Crystal & Symmetry & System & Functional & Remark & Result \\
\hline
cyclo[CCH2CHCHCHCHCH2CH] adsorbed on an Al/Cu-terminated θ-CuAl2(101) slab & - & - & rev-vdW-DF2 & this method missed its lab check; the surface itself rearranges & E_form using CH4 gas and H2 gas as references 8.57 eV \\
wurtzite aluminum nitride & - & substitutional iron on the aluminum site (Fe_Al), total spin moment of 4 μB in the +1 charge state and 5 μB in the 0 charge state & r2SCAN + one-dimensional multiphonon theory with HSE06 coupling & near or past the s-wave limit, so it only shows fast capture; such values missed their lab check badly, and real capture can be far faster & direct MPE hole capture cross section at 300 K (initial charge 0) 2.8e-14 cm² \\
monoclinic hafnium oxide & P21/c, #14 & defect pair of substitutional titanium on the hafnium site and a lithium interstitial (Ti_Hf–Li_i), total spin moment of 1 μB in the +2 charge state and 0 μB in the +1 charge state & HISS & the same atoms are lower as another defect & configuration coordinate displacement ΔQ for the +2/+1 transition 3.18 amu^½ Å; ΔR_max between charge states +2 and +1 0.17 angstrom \\
amorphous Ga-Zn oxide (Ga:Zn = 2:1) & - & Ga atom (neighbours O at 1.83, 1.83, 1.83 and 1.89 Å; nearest metal Zn at 2.73 Å; 3.57 Å from the defect) at interstitial H (charge +1; as a hydroxyl; nearest metals Ga at 2.2 Å, Ga at 2.4 Å, Ga at 2.6 Å, Ga at 3.1 Å and Zn at 3.3 Å) & LAK on r2SCAN geometries & such values missed their lab check; a learned potential made the glass & ⁷¹Ga quadrupolar coupling constant C_Q 21.1 MHz; ηQ 0.57 \\
reactant complex of the gas-phase abstraction Al(CH3CH(CH3)O)(CH3)2 + O → Al(CH3CH(CH3)O)(CH2)(CH3) + OH & - & triplet state & ωB97X-D3(BJ) & - & d(C–H) for the bond broken by the reaction 1.09 angstrom; bond order (Mayer) of the C–H bond broken on going from reactants to products 0.95; O-H bond distance (bond that forms during the reaction) 3.02 angstrom; O-H MBO (bond formed on reaction) 0.00 \\
ruthenium aluminide & Pm-3m, #221 & Ti randomly substituted for Al, concentration 24% on the aluminum sublattice, 11.8 per 100 sites overall & PBEsol & - & DOS at EF 0.74 states/(eV atom) \\
amorphous SiO2 with 4.1 OH per nm² & - & band of the twist of CH2 bonded to C and O (one mode per cell) at the reacting site after the step O-H* + SiMe3(OEt) → O-SiMe2(OEt)* + CH4, 1.5 nm² cell & r2SCAN+rVV10 & not checked against measurements; one small patch, and a learned potential made the glass; the product may have lower forms & IR band intensity per simulation cell (electric field along the surface normal) 2.4 km/mol \\
ScAl & Pm-3m & Ag on Al's site & r2SCAN & - & QTAIM atomic charge q(Ag) -1.38 e; local magnetic moment on Ag 0 μ_B; relaxation volume 4.1 Å^3; d_min(Ag-Sc) 2.91 angstrom; d_min(Ag-Al) 3.34 angstrom \\
amorphous GaZnO_x (Ga/Zn = 5/1) & - & O atom (of a hydroxyl; neighbours Ga at 2.08 Å (which has 6 O), Zn at 2.08 Å (3 O), Ga at 2.18 Å (5 O); H at 0.997 Å; 1.0 Å from the defect) at interstitial H (charge -1; as a hydroxyl; nearest metals Zn at 2.2 Å, Ga at 2.6 Å, Ga at 2.7 Å, Ga at 2.8 Å and Ga at 2.9 Å) & r2SCAN ΔSCF & a learned potential made the glass; metals trap two of the electrons; includes a lasting rearrangement of the glass; without the cell's charged background, about 0.2 eV higher per unit of positive charge & XPS chemical shift ΔEb of the O 1s level relative to its mean in the defect-free film 0.32 eV \\
SiH3(NMe2) adsorbed on diamond(111), with one H on each top C atom & - & coverage 1.14 per nm², intact & RPBE-D3//r2SCAN+rVV10 & not checked against measurements & E_ads (negative for stable adsorption) -0.38 eV \\
excess Ge atom in non-crystalline Cu50Zr50 & - & relaxed from the largest voids, site-averaged & PBEsol on r2SCAN geometries & not checked against measurements; a learned potential made the glass; other atoms move most in some hops & saddle-point solution energy of the lowest-barrier hop vs. bulk Ge -0.31 eV \\
bare w-ZnO(10-10) & - & O atom (bonded to C, and to Zn of the surface) of intact adsorbed HCOOH, adsorbed at an areal density of 0.75/nm² & HSE06 ΔSCF on r2SCAN+rVV10 geometries & at best metastable, as a reacted form is lower & O 1s core ionization energy (relative to the vacuum level of the surface with no adsorbate, calibrated using one experimental peak) 536.00 eV; O 1s binding energy shift relative to the substrate peak 0.62 eV \\
bare alpha-Al2O3 (0001) & - & surface O atom (bonded to Al, and to W of the adsorbate; 0.5 Å above the adsorbate-free surface's top heavy atom) beside the adsorbed product of the step WF5* → WF4* + F* (earlier: WF6 dissociates at its bond to F), adsorbed at an areal density of 0.73/nm² & PBEsol ΔSCF on r2SCAN+rVV10 geometries & its lab check passed, but had no case like this; the product may have lower forms; less sure, as electrons probably drifted into a level that the hole pulls down & O 1s core ionization energy (relative to the vacuum level of the surface with no adsorbate, calibrated using one experimental peak) 537.47 eV; O 1s binding energy shift relative to the substrate peak 2.00 eV \\
an extra Co atom in amorphous Al2SiO5 & - & charge +3, mean over cells' lowest sites & r2SCAN & this method missed its lab check; a learned potential made the glass; charge or spin leaves the guest in some cells & nearest-neighbor distance of Co 1.85 angstrom \\
an N dangling bond (backed by two Si and one Ga) with added F near the interface of Si3N4 on the polar faces of Al0.25Ga0.75N & - & 1.3 Å into the amorphous Si3N4 from interface 1, the metal face, (0001), of Al0.25Ga0.75N against Si3N4 & r2SCAN & one site in one model; the site was built around H, so may be tight; a lower structure may be missing; the passivant doesn't stay bonded at the defect; the defect moves or rebonds away from this site; not checked against measurements & energy released on binding a free F atom, with the defect in charge state -1 both before and after 2.85 eV; fluorine binding energy referenced to the free atom (Fermi energy at the Al0.25Ga0.75N valence-band maximum, positive if favourable) 1.54 eV; E_bind(F) (isolated-atom reference, exothermic positive, EF at midgap of Al0.25Ga0.75N) 3.14 eV; binding energy relative to an isolated F atom with the Fermi level at the conduction band minimum of Al0.25Ga0.75N (positive = bound) 4.59 eV \\
CH3CHI adsorbed on Ru(0001) precovered with 1.3 dmpd per nm² & - & 1.59 nm² cell, dmpd: 2,4-dimethylpentadienyl & rev-vdW-DF2 & this method missed its lab check on clean surfaces; the clean surface's cell may differ in width & adsorption energy relative to that on the clean surface (positive = destabilized) -1.37 eV \\
non-crystalline In–Ga–Zn oxide with [In]:[Ga]:[Zn] = 2:3:1 & - & Zn atom (with a share of the trapped electrons; neighbours O at 1.90, 1.96 and 2.08 Å; nearest metal Zn at 2.62 Å; 3.04 Å from the defect) at interstitial H (charge -1; as a hydroxyl; nearest metals Ga at 2.3 Å, In at 2.8 Å, In at 2.8 Å, In at 2.9 Å and Ga at 2.9 Å) & HSE06 ΔSCF on r2SCAN geometries & not checked against measurements; a learned potential made the glass; metals trap two of the electrons, and in HSE06 such forms are almost never as stable as charge +1; includes a lasting rearrangement of the glass; without the cell's charged background, about 0.2 eV higher per unit of positive charge & XPS chemical shift ΔEb of the Zn 2p level relative to its mean in the defect-free film 0.18 eV \\
gaseous SiClI3 & - & name: chlorotriiodosilane & binary-encounter-Bethe (BEB) theory on G0W0 levels//ωB97X-D3(BJ) & not checked against measurements & Maxwellian electron-impact ionization rate coefficient at Te = 2 eV 9.8e-16 m³/s; Maxwellian electron-impact ionization rate coefficient at Te = 3 eV 7.5e-15 m³/s; Maxwellian electron-impact ionization rate coefficient at Te = 5 eV 4.4e-14 m³/s; Maxwellian electron-impact ionization rate coefficient at Te = 10 eV 2e-13 m³/s \\
amorphous HfO2/amorphous InGaZn4O7 heterostructure & - & In atom (bonded to 6 O at 2.12 to 2.25 Å; 4.1 Å from the defect's centre; 4.1 Å into the amorphous InGaZn4O7 from the interface) at a Zn vacancy with added H (charge -1; 1.4 Å into the amorphous InGaZn4O7 from the interface) in a stack & r2SCAN ΔSCF on HSE06 geometries & atoms' shifts narrowly missed their lab check; one small model of the interface; includes a wider rearrangement of the stack; the passivant doesn't stay bonded at the defect & core-level shift (CLS) of In 3d from its mean binding energy inside the pristine (defect-free) amorphous InGaZn4O7 -0.51 eV \\
SiH3(NMe2) adsorbed on Cu(100), with half a layer of Cl in fourfold hollows (c(2×2)) & - & coverage 0.99 per nm², intact & r2SCAN+rVV10 & - & closest nonbonded contact between adsorbate H and surface Cl 2.88 angstrom \\
polar orthorhombic (Pca21) HfO2 with Si on 6.25% of the cation sites and Sn on 6.25% of the cation sites & - & stress-free, one quasi-random Hf28Si2Sn2O64 cell & LDA & not checked against measurements; the polar phase is strongly distorted & average high-frequency dielectric constant ε∞ 5.02 \\
HCOOH(ads) → CHOH(ads) + O(ads) on Rh(111) at a PF3 precoverage of 3.0 nm⁻² & - & simulation cell of 1.01 nm² in the surface plane & RPBE//rev-vdW-DF2 & the barrier may be too high, as the path starts above the reactants' lowest state; any barrier to entering the layer is left out & energy of the activated complex relative to the reactant in the gas phase 1.27 eV \\
amorphous InGaO_x (In/Ga = 2/1) & - & In atom (bonded to 6 O at 2.11 to 2.36 Å), defect-free quenched configuration #4 & HSE06 on r2SCAN geometries & such values missed their lab check, which had only other elements; a learned potential made the glass & ¹¹⁵In quadrupolar coupling constant C_Q -111 MHz \\
vacuum-separated ZrO2 (001) slab containing 6 cation planes and constructed from the non-centrosymmetric orthorhombic structure (space group Pca2_1) & - & c-axis polarization, (1×2) surface cell, passivated with 2 OH⁻ at the positive polar face and 2 H⁺ at the negative polar face, 1 La on Zr sites plus 1 F on O sites in a 53 Å² cell, dopants mid-film & one-shot HSE06 on r2SCAN+rVV10 orbitals and geometries & not checked against measurements; includes a rearrangement of a face & solution energy of La taking up hexagonal La2O3 and HF and giving off monoclinic ZrO2 and H2O -0.937 eV per La \\